* orthorhombic SiNF (Pca21): GLLB-SC computed excess of the least direct gap over the band gap in GLLB-SC 0.15 eV
* Bi4Re2O13 (P21): GLLB-SC computed excess of the least direct gap over the band gap in GLLB-SC 0.00 eV
* Mg2TiS4 (Cmmm): GLLB-SC computed excess of the least direct gap over the band gap in GLLB-SC 0.00 eV
* rhombohedral BaSrNH (R3m): GLLB-SC computed excess of the least direct gap over the band gap in GLLB-SC 0.11 eV
* orthorhombic gold aluminum telluride (AuAlTe2) (Ibam): GLLB-SC computed excess of the least direct gap over the band gap in GLLB-SC 0.00 eV
* Sr2FeH6 (Fm-3m): GLLB-SC computed excess of the least direct gap over the band gap in GLLB-SC 0.05 eV
* monoclinic WTeO5 (P21): GLLB-SC computed excess of the least direct gap over the band gap in GLLB-SC 0.02 eV
* Zr4O2N3F3 (P1): GLLB-SC computed excess of the least direct gap over the band gap in GLLB-SC 0.22 eV
* Pb2(CO3)I2 (P21/c): GLLB-SC computed excess of the least direct gap over the band gap in GLLB-SC 0.04 eV